First-principles data

Crystal  Space group  Case  Method  Remark  Heat of formation [eV atom⁻¹]
GeSiZr₂  P2₁/m, monoclinic  -  PBEsol  doubtful: it includes the strain energy of another functional's geometry  -1.0
Al₂BGaNP₃  Amm2, orthorhombic  -  PBEsol  -  -0.5
In₂SSe  P6₃mc, hexagonal  -  PET-OMat-S+D3(BJ) (machine-learned potential)  -  -0.5
H₄HfZr  Imma, orthorhombic  -  PBEsol  -  -0.6
Ga3TeSe2  Cm  sheet, 1 layer  PET-MAD-S 1.6+D3(BJ) (machine-learned potential)  -  -0.5
GeO₈SiSn₂  C2, monoclinic  -  PBE  -  -1.8
Zr4CN3  C2/m  -  PBEsol  -  -1.7
CsYHgSe3  Cmcm  -  PBEsol  -  -1.3
1T-TiSe2  P-3m1  -  PET-OMAD-S (machine-learned potential)  doubtful: it includes the strain energy of another functional's geometry  -1.1
HfSn₂Te₆  -  sheet  PBEsol  -  -0.3
BiSb₃Se₂Te₄  Pm, monoclinic  sheet, 1-layer-thick film  rev-vdW-DF2  doubtful: it includes the strain energy of another functional's geometry  -0.1
AsO₅Ta  C2/c, monoclinic  -  TPSS  doubtful: it includes the strain energy of another functional's geometry  -2.0
Ge₄STe₃  R3m, rhombohedral  -  MACE-MPA-0 (machine-learned potential)  -  -0.1
HfSe₈Ta₂Zr  -  sheet  PBEsol  doubtful: it includes the strain energy of another functional's geometry  -1.0
CoNiRu  Imm2, orthorhombic  -  PET-OMat-S (machine-learned potential)  -  0.1
AlIn₂N₆Sc₂Y  C2, monoclinic  -  PBEsol  doubtful: it includes the strain energy of another functional's geometry  -1.1